DFT results

TiSeTe in C2/m, on the lattice of HfSeTe by r2SCAN+rVV10 (remark: without LO-TO splitting) → top optical phonon 262 cm-1
SrPdSb in P-6m2, hexagonal, +2% uniaxial strain along [1-100] by DFT-PBEsol (remark: without LO-TO splitting) → top optical phonon 192 cm-1
CdPt5As in P4/mmm, on the lattice of CdPt5P by hybrid DFT (HSE06) (remark: without LO-TO splitting) → top optical phonon 257 cm-1
BaAl2Sn3 in P6/mmm, hexagonal by SevenNet-0 (machine-learned potential) (remark: without LO-TO splitting) → top optical phonon 214 cm-1
TaNi in Cmcm, orthorhombic by DFT-PBEsol (remark: without LO-TO splitting) → top optical phonon 293 cm-1
Sb2Al3P5 in I-4m2, tetragonal, at 3 GPa by HISS (remark: without LO-TO splitting) → top optical phonon 493 cm-1
CaGa2P2O7 in R32, rhombohedral, on the lattice of CaGa2As2O7 by MACE-MPA-0 (machine-learned potential) (remark: without LO-TO splitting) → top optical phonon 944 cm-1
fluorite-type nickel disilicide, +2.25% biaxial strain in the (110) plane by optPBE-vdW (remark: without LO-TO splitting) → top optical phonon 305 cm-1
LaAuSi in Pmmm, orthorhombic by DFT-PBEsol (remark: without LO-TO splitting) → top optical phonon 377 cm-1
Sr2MgBi2 in Cmc21, orthorhombic by DFT-PBEsol (remark: without LO-TO splitting) → top optical phonon 233 cm-1
SiGe13 in I-4m2, tetragonal by DFT (r2SCAN) (remark: without LO-TO splitting) → top optical phonon 397 cm-1
YPdZnGa2 in I-4m2 by MACE-MPA-0 (machine-learned potential) (remark: without LO-TO splitting) → top optical phonon 215 cm-1
ZrGeSb in P4/nmm, tetragonal, +1% uniaxial strain along [001] by HISS (remark: without LO-TO splitting) → top optical phonon 219 cm-1
YGe2TaO8 in I-4m2, tetragonal by DFT (r2SCAN) (remark: without LO-TO splitting) → top optical phonon 909 cm-1
Ba3Mg3AsN2H3 in R3, rhombohedral by DFT-PBEsol (remark: without LO-TO splitting) → top optical phonon 1155 cm-1
Zn3Al in C2/m, monoclinic, +2% biaxial strain in the (010) plane, other dimensions held by hybrid DFT (HSE06) (remark: without LO-TO splitting) → top optical phonon 245 cm-1